DFT results

[PBEsol] Mg4Sn3GeAs8 (P1): atomic volume = 26.8 Å^3/atom
[r2SCAN+D3(BJ)] titanium tritelluride (P21/m, no. 11), +1.5% uniaxial deformation along [100]: atomic volume = 27.4 Å^3/atom
[r2SCAN] FeNaP (P4/nmm, no. 129), at 4.5 GPa: atomic volume = 14.8 Å^3/atom
[r2SCAN] SSe3Zn4 (Amm2, no. 38), -1% uniaxial deformation along [010]: atomic volume = 21.8 Å^3/atom